Calculated properties

compound  symmetry  system  method  remark  result
Sn$_{2}$VMoSe$_{8}$  Pm, monoclinic  ε$_{biax}$ = +1.6% in the (001) plane  LAK  -  N(E) within ~0.4 eV of E$_{F}$ 0.348 states/eV per atom
Hf$_{5}$Si$_{3}$  P6$_{3}$/mcm, hexagonal  -  LAK  -  N(E) within ~0.4 eV of E$_{F}$ 0.431 states/eV per atom
Sn$_{2}$PdAu  P$\bar{3}$1m, trigonal  -  GGA-PBE  doubtful  N(E) within ~0.4 eV of E$_{F}$ 0.358 states/eV per atom
ZnCuO$_{2}$  Ima2, orthorhombic  -  LDA  -  N(E) within ~0.4 eV of E$_{F}$ 0.726 states/eV per atom; spin polarization near the Fermi level -6.90 %; largest on-site spin moment 0.131 μ_B
Sn$_{2}$CuAg$_{5}$  P2$_{1}$/m, monoclinic  uniaxially strained by -1.2% along [001]  GGA-PBE  -  N(E) within ~0.4 eV of E$_{F}$ 0.252 states/eV per atom
ReMoS$_{3}$Se  P3m1, trigonal  ε$_{biax}$ = +3.6% in the (0001) plane  PBE+D3(BJ)  doubtful  N(E) within ~0.4 eV of E$_{F}$ 0.475 states/eV per atom; spin polarization near the Fermi level 12.07 %
nickel  Fm$\bar{3}$m, cubic  spin-unpolarized  r²SCAN  doubtful  N(E) within ~0.4 eV of E$_{F}$ 2.052 states/eV per atom
LiCdC12  P6/mmm  -  r²SCAN  doubtful: it relaxed to a cell whose proportions differ from the given one's by over 8%  N(E) within ~0.4 eV of E$_{F}$ 0.126 states/eV per atom
Al$_{5}$Ni  Immm, orthorhombic  P = 1.5 GPa  LDA  -  N(E) within ~0.4 eV of E$_{F}$ 0.409 states/eV per atom
Ta3CB2  Amm2  on the lattice of Ta3CN2  GGA-PBEsol  -  N(E) within ~0.4 eV of E$_{F}$ 0.459 states/eV per atom
TiMo$_{5}$N$_{6}$  P$\bar{3}$m1, trigonal  same cell size and shape as Hf$_{5}$TiN$_{6}$  GGA-PBE  -  N(E) within ~0.4 eV of E$_{F}$ 0.797 states/eV per atom
Pb$_{7}$SiC$_{8}$  P3m1, trigonal  -  optB88-vdW  -  N(E) within ~0.4 eV of E$_{F}$ 0.215 states/eV per atom
Cu$_{5}$W  P6$_{3}$22, hexagonal  P = 12 GPa  GGA-PBE  -  N(E) within ~0.4 eV of E$_{F}$ 0.640 states/eV per atom
ordered Hf$_{1.5}$Zr$_{0.5}$TaN$_{3}$  C2, monoclinic  uniaxial [001] strain of +2.4%, laterally clamped  GGA-PBE  -  N(E) within ~0.4 eV of E$_{F}$ 0.355 states/eV per atom; E$_{strain}$ 9.231 meV/atom; axial stress under uniaxial loading (tensile positive) 10.53 GPa
Mn$_{2}$LiO$_{3}$  C2/c, monoclinic  ε$_{biax}$ = +1% in the (100) plane  GGA-PBEsol  not the ground state  N(E) within ~0.4 eV of E$_{F}$ 0.367 states/eV per atom; spin polarization near the Fermi level -13.33 %; largest on-site spin moment 3.603 μ_B; E$_{strain}$ 1.750 meV/atom; direction-averaged in-plane stress σ$_{ip}$ (positive for tension) 2.949 GPa
AlTi$_{6}$SiC$_{4}$  P$\bar{6}$m2, hexagonal  uniaxially strained by +1% along [1$\bar{1}$00]  GGA-PBE  -  N(E) within ~0.4 eV of E$_{F}$ 0.324 states/eV per atom; E$_{strain}$ 1.167 meV/atom; axial stress under uniaxial loading (tensile positive) 3.156 GPa